Calculated properties

compound  space group  system  method  remark  result
hydroxylated w-ZnO(0001) with a bridging OH coverage of 5.6 nm⁻²  -  C atom (bonded to O and 2 C) of intact adsorbed acetylacetone (enol), at a coverage of 0.92/nm²  r²SCAN on r²SCAN+rVV10 geometries  the slab has an unscreened polarization field; at best metastable, as a reacted form is lower; a bond of the surface opens; less sure, as electrons probably drifted into a level that the hole pulls down  Bader charge of C (with the core hole, counting its charge) -0.40 e; adsorbate's gain of Bader electrons with the core hole (which overstates the charge transfer) 0.37
oxygen interstitial in a-In₂O₃  -  where at net charge 0 the defect is a peroxide dumbbell, its two O ends bound to In at 2.12/2.20 Å and 2.17/2.21 Å respectively  r2SCAN meta-GGA  a learned potential made the glass; not checked against measurements, and a related check on crystals missed; a single hole may be bound too weakly; one site in one model; includes a lasting rearrangement of the glass  effective correlation energy U -0.01 eV
H/Si₀.₅Ge₀.₅(100)-(2×1) with two H per dimer (one on each atom)  -  band of the bend of GeH bonded to three Si (2 modes per cell) at the reacting site before the step Si-H* + Hf(NEtMe)4 → Si-Hf(NEtMe)3* + HNEtMe, simulation cell of 1.2 nm²  DFT (PBEsol)  one random arrangement of the alloy  harmonic wavenumber (intensity-weighted mean) 541 cm-1
ZrSe₂-supported SnSSe layer (S-Sn-Se bottom to top) in AbC AbC registry  -  atomic planes listed from the bottom, A/B/C for anions, layers strained to share one in-plane unit cell  rev-vdW-DF2  not checked against measurements; sensitive to the choice of valence shells  interlayer spacing between the facing atomic planes 2.872 Å
monoclinic zirconium dioxide  -  Cᵢ defect, M_tot = 0 μ_B at q = +4, M_tot = 1 μ_B at q = +3, metastable state at q = +4  HISS  one charge is never the lowest (negative U); such values missed their lab check  relaxation energy (charge +4, from the geometry of charge +3) 2.40 eV; Huang Rhys factor (charge +4, from the geometry of charge +3) 46; effective phonon energy (charge +4, along the +4/+3 configuration coordinate) 50 meV; relaxation energy (charge +3, from the geometry of charge +4) 2.03 eV; Huang Rhys factor (charge +3, from the geometry of charge +4) 34; effective phonon energy (charge +3, along the +4/+3 configuration coordinate) 58 meV
α-Al₂O₃(0001) hydroxylated to 15.3 bridging OH/nm²  -  reaction O-H* + B(OEt)3 → O-B(OEt)2* + EtOH (first ligand exchange), simulation cell of area 1.37 nm²  HSE06-D3(BJ)//r²SCAN+rVV10  -  calculated gap of the thin slab with its surface states (before the step) 5.65 eV; highest occupied level of the slab (before the step, relative to vacuum) -6.32 eV; lowest unoccupied level of the slab (before the step, relative to vacuum) -0.67 eV; calculated gap of the thin slab with its surface states (at the transition state) 5.74 eV; calculated gap of the thin slab with its surface states (after the step, with any gaseous product gone) 5.39 eV; highest occupied level of the slab (after the step, with any gaseous product gone, relative to vacuum) -5.95 eV
bare Ru(0001) surface  -  ordered monolayer of the carboxylic acid C7H5F9O2 (R-COOH → RCOO* + ½ H2, R = 1H,1H,2H,2H-perfluorohexyl), coverage 3.17 molecules nm⁻², 2 per surface cell  BEEF-vdW on rev-vdW-DF2 geometries  not checked against measurements  reaction energy per molecule (from the uncoated surface and the gas, negative if favourable) -1.46 eV; work function of the uncoated surface 5.23 eV
diamond-cubic Ge  Fd-3m  Si on Ge's site next to interstitial H, at the measured lattice, charge 0, spin 1/2, about C3v symmetry, nucleus: H with 1 Si at 1.59 Å and 1 Ge at 1.74 Å, part of the defect, 1.74 Å from the atom with the most spin  HSE06 hybrid DFT  this charge is never the stable one; probably depends on the cell's size  principal ¹H hyperfine value (smallest in size) -23.2 MHz; principal ¹H hyperfine value (middle in size) -66.5 MHz; principal ¹H hyperfine value (largest in size) -66.5 MHz
initially clean GaN(101̄0) after adsorption of 8.1 H atoms per nm²  -  cell area 0.99 nm²  r²SCAN+rVV10  from a provisional projection  mean H-Ga ICOHP (added H bonded to 1 Ga) -6.10 eV; mean H-Ga bond order ICOBI (added H bonded to 1 Ga) 0.87
the gas-phase dissociative electron attachment e⁻ + CoFCl(tmeda) → CoCl(tmeda) + F⁻  -  tmeda: tetramethylethylenediamine  ωB97M-V//ωB97X-D3(BJ)  not checked against measurements  thermochemical threshold energy at 0 K 1.81 eV
the reaction MoCp2Cl2* → MoCp2Cl* + Cl* on Mo(110) precovered with 11.4 O per nm²  -  1.75 nm² cell  harmonic transition-state theory on r²SCAN+rVV10//rev-vdW-DF2  the same calculation in rev-vdW-DF2 missed its lab check on clean surfaces' barriers; the layer has a lower arrangement that the search missed; the barrier may be far too high, as the path may not begin at the reactant's lowest pose; the layer rearranges into a higher form than its reference, and a lower one may exist; any barrier to entering the layer is left out; no saddle was found on the path; may be too fast, as any rise to the separated fragments isn't counted  log10 of the reaction probability per collision from the gas (300 °C, if the layer doesn't block it) 0.0
amorphous indium-zinc oxide (1:5 In:Zn)  -  Zn atom (bonded to 4 O; 3.90 Å from the defect) at an O vacancy with one H 4.0 Å away (charge -1; as H on metal; the missing O was bonded to 4 Zn; the metals nearest to the vacant site are In at 1.9 Å, Zn at 2.0 Å, Zn at 2.0 Å, Zn at 2.0 Å and In at 3.2 Å)  r2SCAN meta-GGA  such values missed their lab check; a learned potential made the glass; it may ionize in a larger cell; metals trap two of the electrons, and in HSE06 such forms are almost never as stable as charge +1  quadrupole coupling C_Q of ⁶⁷Zn 32.9 MHz; field-gradient asymmetry η 0.08
(0001)-oriented wurtzite AlN between short-circuited titanium-terminated TiN(111) electrodes  -  8 cation planes thick, rock-salt TiN strained to fit the film, abrupt single-domain model, with 1/3 N added for each outermost cation at its top interface, at the top electrode  PBEsol with a finer k-mesh on r²SCAN+rVV10 geometries  the same calculation in r2SCAN+rVV10 missed its lab check; includes any change in the interface's bonding  change in the electron barrier on polarization switching (pointing away from the electrode minus toward it) -0.09 eV
N replacing O near the interface of an amorphous Al₂O₃ layer on amorphous InGaZn₄O₇  -  2.3 Å deep in the a-Al₂O₃ layer measured from interface 1, bonded to 4 Al  HSE06 hybrid DFT  one site in one model  net spin moment (charge state 0) 1 μB; length of the N atom's shortest bond, to Al (charge state 0) 1.863 Å; intrinsic atomic orbital (IAO) charge of the N atom (charge state 0) -0.78 e; largest Hirshfeld spin of one atom, on N (charge state 0) 0.72 μB
acid dissociation [Ca(C₃H₂O₄)(H₂O)₇] ⇌ [Ca(C₃H₂O₄)(OH)(H₂O)₅]⁻ + H₂O + H⁺ in aqueous solution  -  ligand, in any protonation state: malonate  PBE0-D3(BJ)/SMD//B3LYP-D4 with 12 explicit outer waters  the same calculation in ωB97M-V/SMD missed its lab check; the method's mean absolute error on like measurements is 2.2 log units  pKa at 25 °C 10.5
rhombohedral bismuth(III) selenide  No. 166  Hᵢ defect, each chemical potential set to the energy per atom of the pure element  r²SCAN+rVV10 with HSE06 band edges  a lower state may be missing; not checked against measurements  formation energy with Fermi level in mid gap 0.41 eV; most stable charge with Fermi level in mid gap 1 e